Calculated properties

| Formula | Symmetry | Case | Functional | Remark | Defect formation enthalpy ΔHf [eV] |
|---|---|---|---|---|---|
| AlAs2Ga4Sb3 | Cm, No. 8 | point defect Ga_Sb^{0} (site 2 of 3), 30-atom simulation cell, with respect to the elemental phases | hybrid DFT (HSE06) | doubtful: it includes the strain energy of another functional's geometry | 1.90 |